Calculated properties

According to r2SCAN, the (100) face of CoPtSn4 in P4/mmm (no spin) has a surface energy per unit area of 0.83 J m-2.

At the r2SCAN level, the (11-21) surface of BaRh3Ga2 in P6/mmm shows a surface energy per unit area of 1.34 J m-2.

According to r2SCAN, the (-122) face of Lu2ZrO5 in P-1 has a surface energy per unit area of 1.05 J m-2.

According to r2SCAN, the (010) surface of Cs3AlO3 in P21/c has a surface energy per unit area of 0.15 J m-2.

At the r2SCAN level, the (111) face of Ag4CdIn in F-43m (remark: perhaps lowered by a distortion) shows a surface energy per unit area of 0.72 J m-2.

At the r2SCAN level, the (100) surface of Ra3Al3N5 in C2/c shows a surface energy per unit area of 0.68 J m-2.

At the r2SCAN level, the (10-4) face of Sc6Co2H in P21/c (no spin) shows a surface energy per unit area of 1.33 J m-2.

At the r2SCAN level, the (130) face of Zr2Ni6Cu in C2/m (no spin) shows a surface energy per unit area of 2.27 J m-2.

At the r²SCAN+rVV10 level, the (22-1) face of GaPSe2S2 in C2 shows a surface energy per unit area of 0.55 J m-2.

According to r²SCAN+rVV10, the (110) face of inverse spinel Mg2SnO4 in Imma has a surface energy per unit area of 1.54 J m-2.

According to r2SCAN, the (210) face of NbPdSi in Pnma has a surface energy per unit area of 1.97 J m-2.

At the r2SCAN level, the (40-1) surface of Zr4Ga2S in C2/m shows a surface energy per unit area of 1.53 J m-2.

At the r2SCAN level, the (331) surface of NbRh7 in Fm-3m shows a surface energy per unit area of 2.55 J m-2.

According to r²SCAN+rVV10, the (001) face of PbSe3 in P21/m has a surface energy per unit area of 0.21 J m-2.

According to r2SCAN, the (103) face of Y2CoAl8 in P4/mmm (no spin) has a surface energy per unit area of 1.41 J m-2.

According to r2SCAN, the (112) face of CuAu-type In0.5Ga0.5P has a surface energy per unit area of 0.77 J m-2.

At the r2SCAN level, the (211) face of VCo in Fd-3m shows a surface energy per unit area of 2.67 J m-2.

According to r2SCAN, the (101) face of ScPtSi in Pnma has a surface energy per unit area of 1.52 J m-2.

At the r2SCAN level, the (01-12) face of ordered Hf0.5Zr1.5C in R-3m shows a surface energy per unit area of 1.89 J m-2.

At the r2SCAN level, the (105) face of Sr4Zn in I4/mmm shows a surface energy per unit area of 0.45 J m-2.

According to r2SCAN, the (11-3) face of CaPd3Si2 in C2/m has a surface energy per unit area of 1.18 J m-2.

According to r2SCAN, the (121) surface of Fe4Al in I4/m has a surface energy per unit area of 2.17 J m-2.

According to r2SCAN, the (110) surface of Rb2DyP5O15 in Cc has a surface energy per unit area of 0.65 J m-2.

According to r²SCAN+rVV10, the (221) surface of Ca4TiN4 in P-1 has a surface energy per unit area of 1.33 J m-2.

At the r2SCAN level, the (100) face of HfHg6 in P4/mmm (remark: perhaps lowered by a distortion) shows a surface energy per unit area of 0.50 J m-2.

According to r2SCAN, the (110) face of clinoenstatite-type MgGeO3 has a surface energy per unit area of 1.02 J m-2.

According to r²SCAN+rVV10, the (10-17) face of Zr2Nb2C3 in R-3m has a surface energy per unit area of 2.24 J m-2.

According to r2SCAN, the (021) face of ε-Ag3Sn has a surface energy per unit area of 0.70 J m-2.

At the r²SCAN+rVV10 level, the (331) surface of In8As7P in F-43m shows a surface energy per unit area of 0.87 J m-2.

At the r2SCAN level, the (001) surface of Sr2La2MgSn3O12 in P1 shows a surface energy per unit area of 1.43 J m-2.

At the r²SCAN+U level, the (02-21) face of Ag4Mn3O8 in R32 (remark: may be polar) shows a surface energy per unit area of 1.30 J m-2.

At the r2SCAN level, the (100) face of perovskite YCrO3 shows a surface energy per unit area of 1.76 J m-2.